Simulation summary

bare Ir(111) surface, reaction MoCl5 → MoCl4* + Cl* at a full inhibitor layer of aniline (bound by aniline → aniline*; 1.3 per nm²), less one molecule per cell,, 1.59 nm² supercell
functional: r²SCAN+rVV10
transition-state Mo–Cl distance (reacting atoms): 2.99 angstrom
transition-state Mo–Ir distance (reacting atoms): 2.44 angstrom
transition-state Cl–Ir distance (reacting atoms): 2.52 angstrom

bare W(110), reaction [C2H5O]* + HfCl4 → Cl* + [C2H5O]HfCl3 at a full inhibitor layer of (3-aminopropyl)triethoxysilane (bound by APTES → SiC7H18NO2* + C2H5O*; 1.3 per nm²), 1.48 nm² cell, gas at 10 Pa
functional: transition-state theory on rev-vdW-DF2//r²SCAN+rVV10
remark: not checked against measurements; the reference layer relaxed to a lower form; with estimated vibrations
decadic logarithm of the rate coefficient in s⁻¹ for reaction out of the adsorbed state at 250 °C: 1.6

bare Ru(0001) surface, tricarbonyl(trimethylenemethane)ruthenium adsorbed on a full inhibitor layer of pinacolborane (bound by HBpin → BC6H12O2* + ½ H2; 2.5 per nm²), 1.57 nm² supercell
functional: optB88-vdW//r²SCAN+rVV10
remark: not checked against measurements
adsorption energy for molecular (undissociated) adsorption, negative if favorable: -0.54 eV

amorphous HfO2 with 6.7 OH per nm², tetrakis(dimethylamido)hafnium adsorbed on a full inhibitor layer of acetic acid (bound by AcOH + OH* → C2H3O2* + H2O; 6.7 per nm²), less one molecule per cell,, 1.19 nm² cell
functional: HSE06-D3(BJ)//r²SCAN+rVV10
remark: not checked against measurements; one patch of a glass that a learned potential made
adsorption energy for molecular (undissociated) adsorption, negative if favorable: -1.03 eV

amorphous Ta2O5 with 4.7 OH per nm², carrying the product of Ru(PhEt)(Et-chd) → RuC8H12* + C8H10* (and then C8H10 leaves to the gas), reaction Ru(Et-chd)* + H2 → RuH(Et-chd·H)*, 1.27 nm² cell
functional: rev-vdW-DF2//r²SCAN+rVV10
remark: not checked against measurements; a barrierless path may exist; a lower path may exist; includes a rearrangement of the surface; one patch of a glass that a learned potential made; the precursor's own reaction is doubtful; the slab has a lower form
ΔE‡ (from the adsorbed state): 0.80 eV

pristine TiN(100), Mo(CO)6 adsorbed on a full inhibitor layer of 1,2,4-triazole (bound by triazole → C2H2N3* + ½ H2; 5.6 per nm²), lateral cell area 1.78 nm², under 10 Pa of gas
functional: transition-state theory on r²SCAN+rVV10
remark: not checked against measurements; with estimated vibrations
log10 θ_mol,eq (fractional, non-reactive) at 250 °C: -6.9

(2×1)-reconstructed Si(100) with each dimer capped by one NH₂ and one H (NH₂ groups all on the same side of the row), reaction Mo(CO)6 → MoC6O6(NH2)* (in which the surface's Si-N bond parts, with what it took from the surface in brackets), 1.18 nm² supercell
functional: r²SCAN+rVV10
O–Si separation at the saddle point for the bond that forms: 1.92 angstrom
C–N separation at the saddle point for the bond that forms: 1.46 angstrom
d_TS(Si–N) of the bond cleaved in the reaction: 2.06 angstrom
TS imaginary frequency (lower bound): 33 cm^-1

Mo(110) + (2×1)-O(3-fold hollow) at θ = 1/2, tricarbonyl(trimethylenemethane)ruthenium adsorbed, 1.12 nm² supercell
functional: transition-state theory on rev-vdW-DF2//r²SCAN+rVV10
remark: not checked against measurements; a lower, reacted state exists
activation energy for molecular desorption from the Arrhenius equation at 250 °C: 0.65 eV
decadic logarithm of the molecular desorption rate constant in s⁻¹ at 150 °C: 11.3
decadic logarithm of the molecular desorption rate constant in s⁻¹ at 250 °C: 12.8